Calculated properties

Crystal, Symmetry, Case, Method, Remark, Result
ScGaAl2N4, "P3m1, No. 156", -, GGA-PBEsol, -, energy of formation -1.3 eV/atom
In4N2PBi, "P3m1, No. 156", -, GGA-PBEsol, -, energy of formation 0.1 eV/atom
Zr4InAl, "P-6m2, No. 187", -, HSE12, -, bulk modulus 109 GPa
OsPdSb, "F-43m, No. 216", -, r2SCAN+SOC, -, density of states within about 0.2 eV of the Fermi level 0.530 states/eV per atom; mean Fermi velocity 5.903 10⁵ m/s
Mg3PI3, "Pm, No. 6", -, r²SCAN, -, energy of formation -1.1 eV/atom
Cs2K2Mg4SbAs3, "I4mm, No. 107", -, GGA-PBEsol, without LO-TO splitting, top optical phonon 305 cm-1
CaYRh2, "Cmmm, No. 65", -, BEEF-vdW, -, volume 21 Å³/atom
Ag2CoSiO4, "I-42m, No. 121", -, r²SCAN, -, lowest optical phonon at the zone centre (negative if imaginary) 29.30 cm⁻¹
SnPtS3Te, "Cm, No. 8", -, HSE06+D3(BJ), -, computed band gap 0.6 eV
Be2CdZn2Te5, "I-4m2, No. 119", -, PET-MAD-S 1.6 (machine-learned potential), -, elastic constant C44 31.61 GPa; Poisson's ratio (Hill average) 0.273; longitudinal speed of sound in a polycrystal 3.877 km/s; transverse speed of sound in a polycrystal 2.166 km/s; elastic Debye temperature 238.4 K
Cd2Sn2AsP3, "C2, No. 5", -, DD-r2SCANH, -, computed band gap 1.0 eV
Ba3Sn2O7, Cmmm, +2% biaxial strain in the (001) plane, DD-RSH-CAM, -, computed band gap 4.6 eV